Calculated properties

| Compound | Symmetry | Case | Method | Remark | Result |
|---|---|---|---|---|---|
| La8Sb5Te | I-4 | neutral La vacancy (site 1 of 2), 28-atom cell, from the pure elements | DFT-PBEsol | - | formation enthalpy 1.9 eV |
| tetragonal Fe2PtNi | I-4m2, No. 119 | - | DFT-PBEsol | - | magnetic moment per atom 1.6 μB/atom |
| tetragonal IrRhCo2Al4 | P4/mmm, No. 123 | - | DFT-PBEsol | - | density of electronic states g(E) within roughly 0.4 eV on either side of the Fermi level 0.367 states/eV per atom; spin polarization ratio near the Fermi energy 7.67 %; maximum atom-resolved spin moment 0.293 μ_B; energy relative to the composition-weighted average of RhCoAl2 and IrCoAl2 in their P4/mmm forms 2.532 meV atom⁻¹ |
| tetragonal CoNi6Cu | P4/mmm, No. 123 | neutral antisite Cu on the Ni sublattice (Cu_Ni) (next to 4 Co and 8 Ni), pure-element reservoirs, 32-atom supercell | r2SCAN+rVV10 | - | formation enthalpy 0.3 eV |
| triclinic Pt4SSe5Te2 | P1, No. 1 | neutral vacancy on the Pt sublattice (V_Pt) (site 1 of 4), simulation box of 24 atoms | DFT-r2SCAN | - | density of electronic states g(E) within roughly 0.4 eV on either side of the Fermi level 0.278 states/eV per atom |
| ilmenite-type MgGeO3 | R-3, No. 148 | Si-on-Mg substitution (Si_Mg), 1/8 substitution | DFT-HSE06 | - | unit cell dimension a 4.931 Å; lattice constant c 14.16 Å; avg. dopant–NN distance (6 neighbors) 2.261 Å; relative change in volume per atom 2.728 % |
| cubic PdZn7 | Fm-3m, No. 225 | Al-on-Zn substitution (Al_Zn) (next to 12 Zn), 1/28 substitution | DFT-r2SCAN | - | density of electronic states g(E) within roughly 0.4 eV on either side of the Fermi level 0.264 states/eV per atom |
| La2Au4Al3Si | P-4m2 | Pd substituting for Au (site 1 of 3), 1 in 16 | WC | - | density of electronic states g(E) within roughly 0.4 eV on either side of the Fermi level 0.518 states/eV per atom |
| trigonal MgInVCl6(11-20) surface | P312, No. 149 | 9.5 Å thick | optB88-vdW | - | ionization potential (IP) 5.7 eV |
| cubic MgScRhPd(1 1 0) surface | F-43m, No. 216 | 6.7 Å thick | DFT-HSE06 | - | work function Φ 4.0 eV |
| monoclinic Al2TaNbO8 | C2, No. 5 | neutral vacancy on the Al sublattice (V_Al) (site 1 of 2), simulation box of 24 atoms | DFT-PBEsol | - | total spin magnetic moment of the cell 2.969 μ_B; maximum atom-resolved spin moment 0.442 μ_B |
| hexagonal Ir3Ni | P-6m2, No. 187 | neutral vacancy on the Ir sublattice (V_Ir) (next to 12 Ir), simulation box of 36 atoms | DFT-PBEsol | - | density of electronic states g(E) within roughly 0.4 eV on either side of the Fermi level 1.350 states/eV per atom |
| monoclinic BaPt2GeBi(1 0 0) surface | P2_1/m, No. 11 | 9.5 Å thick | r2SCAN+SOC | - | surface formation energy 0.6 J m⁻² |
| tetragonal Rb2TeBr4I2 | I4/m, No. 87 | neutral vacancy on the I sublattice (V_I), pure-element reservoirs, 36-atom supercell | GAM | doubtful: it includes the strain energy of another functional's geometry | formation enthalpy 1.1 eV |
| tetragonal Hg2Mo2NiIr3 | I4mm, No. 107 | - | SG4 | - | density of electronic states g(E) within roughly 0.4 eV on either side of the Fermi level 0.595 states/eV per atom; energy relative to the composition-weighted average of HgMoIr2 and HgMoNi2 in their P4/mmm forms 0.261 meV atom⁻¹ |
| orthorhombic Cu2HgSnSe2S2 | Fmm2, No. 42 | - | MACE-MPA-0 (machine-learned potential) | - | V/N 24 A^3/atom |
| orthorhombic BaCaZnP2(1 0 0) surface | Cmc2_1, No. 36 | 4.2 Å thick | DFT-HSE06 | - | E_vac − E_CBM 1.4 eV |
| orthorhombic Ca3Zn(0 1 0) surface | Pnma, No. 62 | 9.9 Å thick | DFT-PBEsol | - | work function Φ 2.7 eV |
| monoclinic CdZn2Se3 | P2_1/m, No. 11 | two-dimensional crystal, 1-layer-thick film | r2SCAN+D4 | - | E_vac − E_CBM 3.7 eV |
| rhombohedral Ca4PdAu2Ag(11-20) surface | R-3m, No. 166 | 5.0 Å thick | PET-OMat-S (machine-learned potential) | - | surface formation energy 0.5 J m⁻² |
| HgSbAs | R3m | - | DFT-PBEsol | - | E_f 0.1 eV per atom |
| hexagonal RuB | P-6m2, No. 187 | Ag-on-Ru substitution (Ag_Ru), 1/18 substitution | DFT-r2SCAN | - | density of electronic states g(E) within roughly 0.4 eV on either side of the Fermi level 0.330 states/eV per atom |
| Hf3Ti2C5 | C2/m | - | DFT-PBEsol | - | density of electronic states g(E) within roughly 0.4 eV on either side of the Fermi level 0.157 states/eV per atom |
| orthorhombic Au4InSn2 | Pbam, No. 55 | Hg-on-In substitution (Hg_In), 1/4 substitution | DFT-r2SCAN | doubtful | density of electronic states g(E) within roughly 0.4 eV on either side of the Fermi level 0.287 states/eV per atom |